{"formula": "Au6CSi2", "sg": "P-62m", "case": "at 8 GPa", "xc": "PBE+D3", "density of states N(E) averaged over approximately EF ± 0.2 eV [states/eV per atom]": 0.389}